Calculations on Cu2ZnSiS4 (Pmn21) (+3% uniaxial strain along [010]) with DFT (r2SCAN) yield a distance from Si to its farthest first-shell neighbor of 2.154 Å and an average transverse strain of -0.852 %. Calculations on HfZrOsCo (F$\bar{4}$3m) with MACE-MPA-0 (machine-learned potential) yield a volume per atom of 17.0 Å³/atom. With PET-OMAD-S (machine-learned potential), we obtain for VN (I4$_{1}$md) a Voigt–Reuss–Hill shear modulus of 257.8 GPa, a Hill-averaged Young's modulus of 606.4 GPa, an elastic stiffness coefficient c$_{11}$ of 712.2 GPa, an elastic stiffness coefficient c$_{12}$ of 140.8 GPa, an elastic stiffness coefficient c$_{13}$ of 122.5 GPa and an elastic stiffness coefficient c$_{33}$ of 620.6 GPa. Experimentally, VN (NaCl type, Fm-3m) has a shear modulus of 142 GPa. Experimentally, VN (cubic, Fm-3m) has a Young's modulus of 380 GPa (298 K). With rMS-RPBEl, we obtain for TiRuAl$_{5}$ (P4/mmm) (-3% biaxial (001) strain at constant perpendicular cell length) an average DOS within approximately ±0.2 eV of the Fermi level of 0.362 states/eV per atom, a strain energy of 26.24 meV atom⁻¹ and an average in-plane stress (tensile positive) of -9.027 GPa. Calculations on NbMo$_{8}$ (I4/mmm) ((001) plane strained biaxially by +1%) with HSEsol yield an average DOS within approximately ±0.2 eV of the Fermi level of 0.397 states/eV per atom, a strain energy of 5.620 meV atom⁻¹ and an average in-plane stress (tensile positive) of 5.811 GPa. Calculations on CoNiAl$_{2}$ (P2$_{1}$/m) with DFT-PBEsol (remark: without LO-TO splitting) yield a highest Γ-point phonon frequency of 384 cm^-1. With DFT (r2SCAN), we obtain for ε-TiO (+1.5% biaxial (0001) strain at constant perpendicular cell length) (remark: doubtful) a strain energy of 7.838 meV atom⁻¹. Calculations on IrCo$_{3}$Si$_{8}$ (Cmmm) with LAK (remark: doubtful: it includes the strain energy of another functional's geometry) yield a ΔE$_{f}$ of -0.24 eV/atom.